formula, space group, system, functional, volume [A^3/atom]
tetragonal HfSc2Cu, P4/mmm, -, BEEF-vdW, 20.3
Nb6AlSb, Pm-3, 1 + 1 superlattice, DFT-PBEsol, 17.5